First-principles data

[DFT-r2SCAN] In4PAsSb2 in R3m, no. 160, under 1.5 GPa: lowest optical phonon at the zone centre (negative if imaginary) = 28.27 cm⁻¹
[DFT-HSE06] NbRh in P4/mmm, no. 123, strained +1.2% in shear between [100] and [001]: lowest optical phonon at the zone centre (negative if imaginary) = 157.0 cm⁻¹
[DFT-PBEsol] magnesium monosulfide in P4_2/mnm, no. 136: lowest optical phonon at the zone centre (negative if imaginary) = 40.24 cm⁻¹
[DFT-r2SCAN] manganese aluminum in Pm-3m, no. 221, biaxial ε∥ = -0.8%, (110) plane: lowest optical phonon at the zone centre (negative if imaginary) = 307.4 cm⁻¹
[DFT-r2SCAN] Li2ZnGeS4 in I-42m, no. 121, keeping the Li2ZnGeSe4 lattice: lowest optical phonon at the zone centre (negative if imaginary) = 106.5 cm⁻¹, mean electronic relative permittivity = 4.478, long-wavelength refractive index (mean over directions) = 2.116, birefringence (extraordinary less ordinary index) = -0.180
[GFN1-xTB (tight binding)] Al2InP3 in P6_322, no. 182, biaxial ε∥ = -3.6%, (10-10) plane: lowest optical phonon at the zone centre (negative if imaginary) = 59.03 cm⁻¹
[DFT-r2SCAN] SrPb2Te3 in P-3m1, no. 164: lowest optical phonon at the zone centre (negative if imaginary) = 38.30 cm⁻¹, mean lattice thermal conductivity at 300 K = 0.850 W/(m K), lattice thermal conductivity across the c axis at 300 K = 0.836 W/(m K), lattice thermal conductivity along the c axis at 300 K = 0.877 W/(m K), mean lattice thermal conductivity at 300 K with a single isotope of each element = 0.851 W/(m K)
[MACE-MPA-0 (machine-learned potential)] Cu2Sn2As3Sb in C2, no. 5: lowest optical phonon at the zone centre (negative if imaginary) = 57.97 cm⁻¹
[r2SCAN+D3(BJ)] Ti2Sn3S7Se3 in P3m1, +0.75% uniaxial strain along [11-20] (remark: doubtful): lowest optical phonon at the zone centre (negative if imaginary) = 14.94 cm⁻¹
[PET-OMAD-S (machine-learned potential)] AuZnIn in F-43m, no. 216: lowest optical phonon at the zone centre (negative if imaginary) = 115.6 cm⁻¹
[DFT-HSE06] SrVZnF6 in P312, no. 149: lowest optical phonon at the zone centre (negative if imaginary) = 103.7 cm⁻¹
[DFT-PBEsol] LaTi2Al4 in I4/mmm, no. 139: lowest optical phonon at the zone centre (negative if imaginary) = 105.9 cm⁻¹